crystal & space group & theory & remark & highest-frequency Γ mode without LO–TO splitting [cm⁻¹] \\
\hline
SnPbSi6 & R3m, rhombohedral & PET-OMAD-S (machine-learned potential) & without LO-TO splitting & 446 \\